Calculated properties

Cu₃YMg₃ (P6₃/m, no. 176) / r2SCAN+SOC / ΔH_f: -0.12 eV atom⁻¹
Co₃Fe₃Mn (Fmm2, no. 42), Cr substitutional on Mn (Cr_{Mn}), x_Cr = 25% / r2SCAN (remark: doubtful) / average DOS within approximately ±0.4 eV of the Fermi level: 0.558 states/eV per atom / spin polarization P close to the Fermi level: -46.73 % / total spin moment per cell: 62.63 μB / largest on-site spin moment: 3.413 μB
SnTa₅, film with its surfaces parallel to the (010) planes, approx. thickness: 14 Å, orientation: {110} (parent cubic basis) / r2SCAN / average DOS within approximately ±0.2 eV of the Fermi level: 0.846 states/eV per atom
PdTe₅ (P2/m, no. 10), (1 0 0) surface, 20.3 Å thick / PET-OMat-S (machine-learned potential) / specific surface energy: 0.20 J m⁻²
AgPS (Pnma, no. 62), (1 0 0) surface, 5.9 Å thick / r2SCAN+rVV10 / ionization potential (IP): 4.70 eV
Ti3Se2 (I4/mmm), sheet, 1 layer / LDA / calculated band-gap energy: 0.00 eV
Zn₄Ni₅Ir (P4/mmm, no. 123) / HSE06 / average DOS within approximately ±0.2 eV of the Fermi level: 0.425 states/eV per atom
Ti₂Ge (I4/mmm, no. 139), (0 0 1) surface, 21.4 Å thick / LDA (remark: doubtful: it includes the strain energy of another functional's geometry) / specific surface energy: 1.74 J m⁻²
MoIr2Al (P4/mmm), (110) surface, 8.0 Å film / r2SCAN+SOC / specific surface energy: 2.94 J m⁻²
Al₄GaP₂As₃ (R3m, no. 160), neutral As monovacancy (V_{As}) (site 3 of 3), supercell size: 70 atoms / LDA / calculated width of the largest electronic gap close to E_F: 0.995 eV / calculated energy of the lowest unoccupied state relative to the highest occupied state: 0.000 eV
BeHg3Te4 (P-43m), neutral Hg vacancy, 32-atom cell, from the pure elements / r2SCAN+D4 (remark: doubtful: it includes the strain energy of another functional's geometry) / formation energy: 1.42 eV
LiCrSe2 (R-3m), (11-20) surface, 11.0 Å film / r2SCAN / mean nearest-neighbour distance: 2.507 Å / extent of the slab's atomic coordinates along the surface normal: 9.422 Å / shortest interatomic distance: 2.417 Å